Computed values

half-Heusler BiCoZr
functional: DFT (r2SCAN)
softest optical mode frequency at q = 0 (negative if unstable): 177.2 cm⁻¹

S2Se (space group C2, monoclinic)
functional: PBE+D3(BJ)
softest optical mode frequency at q = 0 (negative if unstable): 80.79 cm⁻¹
average ε∞: 8.920

WSSe, sheet
functional: PET-OMat-S (machine-learned potential)
softest optical mode frequency at q = 0 (negative if unstable): 109.1 cm⁻¹

AlAs4B3 (space group P-43m, cubic)
functional: DFT-PBEsol
softest optical mode frequency at q = 0 (negative if unstable): 138.9 cm⁻¹